wurtzite ZnO [P63mc], Na on Zn's site next to a vacancy of O, charge -1, Cs symmetry
functional: RPBE at r2SCAN's lattice
⟨d(Na–O)⟩ over 3 O neighbors of the defect Na: 2.160 Å